Calculated properties

Q: What does r2SCAN give for GeRu3Ti2 (Cmmm)?
A: The ħω_p is 1.86 eV, the r.m.s. Fermi speed is 4.06 ×10⁵ m/s, the ρ_0 × λ is 61.5 ×10⁻¹⁶ Ω m², the ħω_p,min is 1.35 eV, the largest principal plasma frequency is 2.29 eV and the product of resistivity and electron mean free path along the most favourable axis is 44.5 ×10⁻¹⁶ Ω m².

Task: estimate the r²SCAN+rVV10 result for Ag2Se4SrTe (Imma).
Answer: color coordinate L* 83, CIELAB a* 0.00, color parameter b* -2 and chroma C* 2

Task: estimate the r2SCAN result for YMg5Pd (Cmcm).
Answer: Mg–Pd nearest-neighbor distance 2.69 angstrom, Y–Pd nearest-neighbor distance 2.87 angstrom and first-neighbor distance r(Mg–Mg) 3.01 angstrom

Experimentally, HNa (Fm-3m) has a cohesive energy of 91.7 kcal/mol, or 1.99 eV per atom (atomization energy per formula unit) and a density of 1.36 g/cm³ (298 K).
Task: estimate the r2SCAN result for CsCl-type HNa.
Answer: energy above hull (E_hull) 156 meV/atom, E_coh per atom 1.84 eV/atom and D_calc 1.58 g/cm^3